Simulation summary

PET-OMAD-S (machine-learned potential) run on rhombohedral Pb4SSe2Te (R3m), at 3 GPa finished: atomic volume = 27.3 Å^3/atom
HSE06 run on trigonal MoSiC2 (P3m1) finished: formation energy = 0.21 eV/atom
HSE06 run on tetragonal GaZn2CuTe4 (I-42m) finished: atomic volume = 28.3 Å^3/atom
r2SCAN run on MoPt (P4/mmm) finished: ρ_0λ within the basal plane = 6.235 10⁻¹⁶ Ω m², c-axis resistivity scaling figure of merit (ρ_0λ) = 9.171 10⁻¹⁶ Ω m²
HSE06+D3(BJ) run on monoclinic Ge2Te3Se (Cm) finished: atomic volume = 30.9 Å^3/atom
RPA@r²SCAN run on monoclinic CuBO2 (C2/c) finished: formation energy = -1.72 eV/atom
HSE06 run on hexagonal Ca4N2ClI (P-6m2), -2% uniaxial strain along [11-20] finished: calculated lowest direct band-gap energy E_dir = 3.417 eV, E_strain = 3.076 meV per atom, uniaxial stress σ (positive in tension) = -2.394 GPa
LDA run on tetragonal ZnZr5 (P4/mmm) finished: formation energy = -0.09 eV/atom
LDA (VWN) run on hexagonal AuSrGe (P-6m2) finished: DOS within ~0.2 eV of E_F = 0.456 states/eV per atom, average Fermi velocity = 6.021 10⁵ m/s
HSEsol run on monoclinic GaInAlBAs4 (Pm) finished: CBM effective mass = 0.21 m0
HSE06 run on rhombohedral VCu3Se3Te (R3m) finished: calculated bandgap = 1.56 eV
MACE-MPA-0 (machine-learned potential) run on tetragonal CoCdOS (P4/nmm) (remark: doubtful: it relaxed to a cell whose proportions differ from the given one's by over 8%; without LO-TO splitting) finished: highest Γ-point phonon frequency = 363 cm-1
r²SCAN-L run on tetragonal Al2SrTe4 (I422), -1.5% biaxial strain in the (001) plane finished: E_strain = 2.755 meV per atom, ⟨σ_∥⟩ (tension positive) = -0.799 GPa
r2SCAN run on rhombohedral LuLaSbTe (R3m) finished: atomic volume = 31.1 Å^3/atom
r2SCAN run on trigonal MgHgSe2 (P3m1) finished: softest optical mode frequency at q = 0 (negative if unstable) = 18.98 cm-1
rVV10 run on orthorhombic AsOF (Pna2_1), +1% uniaxial strain along [001] (remark: doubtful: it relaxed to a cell whose proportions differ from the given one's by over 8%) finished: calculated lowest direct band-gap energy E_dir = 3.955 eV
r2SCAN run on tetragonal ZnPd3 (I4/mmm) finished: atomic volume = 14.5 Å^3/atom
PET-OMat-S (machine-learned potential) run on monoclinic Ga2Ag2S3Te (C2), -1.5% biaxial strain in the (010) plane finished: E_strain = 1.916 meV per atom, ⟨σ_∥⟩ (tension positive) = -0.880 GPa
r2SCAN run on TaGa2Al (I4/mmm) finished: formation energy = -0.23 eV/atom
PBE0 run on rhombohedral Pb2Sb2STe4 (R3m) finished: calculated lowest direct band-gap energy E_dir = 0.853 eV
LDA run on tetragonal ZnMg4O5 (I4/m), +1.5% biaxial strain in the (100) plane finished: E_strain = 4.424 meV per atom, ⟨σ_∥⟩ (tension positive) = 4.985 GPa
BEEF-vdW run on rhombohedral In3Sc4N7 (R3m) finished: CBM effective mass = 0.54 m0
r²SCAN+rVV10+SOC run on tetragonal Sr2CsF5 (I4/mmm) (remark: doubtful) finished: orientationally averaged effective hole mass (harmonic average) = 3.356 m0
PET-OMAD-S (machine-learned potential) run on SnGeO4 (I-4m2), +2% biaxial strain in the (001) plane finished: directionally averaged lattice thermal conductivity κ_L at room temperature = 7.204 W/(m K), in-plane (⊥ c) lattice thermal conductivity at room temperature = 7.070 W/(m K), phonon thermal conductivity along the c-axis at room temperature = 7.471 W/(m K), average lattice thermal conductivity of the isotopically pure crystal at room temperature = 7.263 W/(m K)